lead(IV) chloride (PbCl4) (space group C2/c)
functional: mBJ
computed smallest direct gap: 2.702 eV

rubidium hydrogen sulfide (RbHS) (space group P21/m), biaxial ε∥ = -0.75%, (010) plane
functional: RS-DDH
computed band gap: 5.8 eV

CsInW2O8 (space group P-3m1)
functional: DFT-PBEsol
formation energy: -2.1 eV per atom

Pb2MnTeO6 (space group Fm-3m), with the lattice vectors of Ba2MnTeO6
functional: DFT-r2SCAN
net magnetic moment: 0.5 μB per atom

Zr6NiGa2 (space group P-62m)
functional: PET-OMat-S (machine-learned potential)
volume: 20 Å³ per atom

InAl2NP2 (space group Imm2)
functional: DFT-r2SCAN
volume: 18 Å³ per atom

Ta2SiGe3 (space group P3m1)
functional: DFT-PBEsol
volume: 22 Å³ per atom

Rb2SF4Cl2 (space group I4/m)
functional: evGW0@r2SCAN
computed band gap: 4.9 eV

SrAg2S2 (space group I41/amd), +1% strain applied along the [110] axis
functional: M08-SO
computed smallest direct gap: 4.820 eV

Cd4SeS3 (space group P-43m)
functional: vdW-DF2
volume: 29 Å³ per atom

BaSrCrTaO6 (space group F-43m), 8 GPa
functional: HSE12
remark: not the ground state
largest spin moment on one atom: 2.557 μB

Hf5Cr (space group Cmmm), with the lattice vectors of Ti5Cr
functional: DFT-HSE06
computed band gap: 0.0 eV

Ag2Sn (space group P-1)
functional: HSEsol
volume: 19 Å³ per atom

Ni3Rh (space group Pm-3m)
functional: DFT-HSE06
net magnetic moment: 1.0 μB per atom

BaAcGaO4 (space group I4mm)
functional: DFT-PBEsol
elastic constant C13: 106.1 GPa
elastic constant C33: 211.9 GPa
elastic constant C44: 59.09 GPa
Poisson's ratio (Hill average): 0.303
longitudinal speed of sound in a polycrystal: 5.171 km/s
transverse speed of sound in a polycrystal: 2.747 km/s

CuInSn2O6 (space group R3)
functional: DFT-PBEsol
volume: 12 Å³ per atom

Au2CaSnSe2Te2 (space group C2)
functional: DFT-PBEsol
remark: doubtful: the cells may differ in a second way, such as a distortion that only some of them made, so their differences needn't come from the stated change
formation energy: -0.5 eV per atom

Cd4S2SeTe (space group I-42m)
functional: DFT-PBEsol
elastic constant C13: 46.76 GPa
elastic constant C33: 64.40 GPa
elastic constant C44: 21.87 GPa
Poisson's ratio (Hill average): 0.365
longitudinal speed of sound in a polycrystal: 3.700 km/s
transverse speed of sound in a polycrystal: 1.704 km/s

TiGaSi (space group Cmcm), biaxial ε∥ = +1.2%, (001) plane
functional: SevenNet-0 (machine-learned potential)
energy relative to the unstrained cell: 1.546 meV/atom
mean in-plane stress, positive in tension: 1.347 GPa

Zr3TiZn2N2 (space group Pm)
functional: DFT-PBEsol
density of states within about 0.4 eV of the Fermi level: 0.487 states/eV per atom
shear modulus (Hill average): 77.41 GPa
Young's modulus (Hill average): 196.0 GPa
highest zone-centre vibration of the computed cell: 575.3 cm⁻¹
energy of mixing from Ti2ZnN and Zr2ZnN in the R-3m structure: 12.60 meV/atom
Poisson's ratio (Hill average): 0.266

Na5LiTePo2 (space group Imm2)
functional: DFT-PBEsol
formation energy: -0.8 eV per atom

beta-molybdenum disilicide (space group P6222), biaxial ε∥ = +1.2%, (10-10) plane
functional: BEEF-vdW
energy relative to the unstrained cell: 5.575 meV/atom
mean in-plane stress, positive in tension: 5.619 GPa

Cs2SrMnI2Br4 (space group I4/mmm)
functional: PBEsol+DMFT
largest lasting moment of a d shell in the paramagnet: 4.874 μB
largest instantaneous moment of a d shell: 4.887 μB

Al2CO (space group I-42d), +1% uniaxial strain along [100]
functional: DFT-PBEsol
remark: without LO-TO splitting
highest zone-center phonon frequency: 801 cm⁻¹